{"compound": "Rh₄ScCa", "space_group": "F-43m, No. 216", "method": "r²SCAN", "bulk modulus B0 [GPa]": 162}
{"compound": "ZnRhRuTi", "space_group": "P4mm, No. 99", "method": "r²SCAN", "bulk modulus B0 [GPa]": 211}
{"compound": "Cs2SeF6", "space_group": "P-3m1", "method": "r²SCAN", "bulk modulus B0 [GPa]": 24}
{"compound": "BiAu₄Pd₃", "space_group": "I4/mmm, No. 139", "method": "r²SCAN", "bulk modulus B0 [GPa]": 138}
{"compound": "In₃Na₇Se₈", "space_group": "P-1, No. 2", "method": "r²SCAN+rVV10", "bulk modulus B0 [GPa]": 26}
{"compound": "NaRhGeO4", "space_group": "Imma", "method": "r²SCAN", "bulk modulus B0 [GPa]": 156}
{"compound": "Ba₄HF₂₄P₃", "space_group": "P-1, No. 2", "method": "r²SCAN", "bulk modulus B0 [GPa]": 31}
{"compound": "Ir₂Rh₆Mo", "space_group": "C2/m, No. 12", "method": "r²SCAN", "bulk modulus B0 [GPa]": 304}
{"compound": "cubic cesium silver indium chloride", "method": "r²SCAN+rVV10", "bulk modulus B0 [GPa]": 34}
{"compound": "PdMoZrHf", "space_group": "F-43m, No. 216", "method": "r²SCAN", "bulk modulus B0 [GPa]": 164}
{"compound": "Rh₂PrB₂C", "space_group": "I4/mmm, No. 139", "method": "r²SCAN", "bulk modulus B0 [GPa]": 204}
{"compound": "AlAgGeO₄", "space_group": "I-4, No. 82", "method": "r²SCAN", "bulk modulus B0 [GPa]": 78}